DFT results

- cubic Si (space group Fd-3m), Si-site Bi at a full 60° dislocation, Burgers vector 1/2⟨110⟩, line along ⟨110⟩, glide plane (111), core structure: glide set, with a 5/7 ring and its core atoms paired along the line, one defect per 15.4 Å of line: r2SCAN (remark: this method missed its lab check) binding energy to the dislocation (positive = attractive) at a Fermi level 0.21 eV above the VBM 0.80 eV, binding energy to the dislocation (positive = attractive) at a Fermi level 0.34 eV above the VBM 0.80 eV
- cubic SiC (space group F-43m), N_C at the perfect screw dislocation, Burgers vector 1/2⟨110⟩, line along ⟨110⟩, core structure: glide set, reconstructed with a double period, one defect per 12.3 Å of line: r2SCAN (remark: this method missed its lab check in Si; for the charge and state that HSE06 prefers) dislocation binding energy of the defect with charge +1, positive if attractive 0.36 eV